Calculated properties

Formula; Symmetry; Method; Theoretical energy band gap [eV]
CaMn₂(P₂O₇)₂; #1; HSE06 hybrid DFT; 3.20